{"compound": "Sr2Pt3Al4Ge", "space_group": "P-4m2, tetragonal", "system": "Pb substituting for Ge (PbGe), 1/4 substitution", "method": "rev-vdW-DF2", "remark": "doubtful: it includes the strain energy of another functional's geometry", "substitution energy [eV]": 1.08}
{"compound": "CoNiSi", "space_group": "Pnma, orthorhombic", "system": "(110) surface plane, film thickness 4.4 Å", "method": "vdW-DF-cx", "remark": "doubtful: it includes the strain energy of another functional's geometry", "surface energy [J/m²]": 2.76}